Simulation summary

With DFT-r2SCAN, we obtain for the V_Ti–P complex in tetragonal intermetallic TiAl3 (I4/mmm) (P coordination: 3 Ti + 9 Al, one Al shifted from Al site to Ti site, includes vacancy creation, P source: PH3 (H2 evolved), reference for removed Ti: pure element) (remark: not checked against measurements) an E_sol (no ZPE) of 1.96 eV and a dissolution energy including zero-point vibrational energy of 1.76 eV.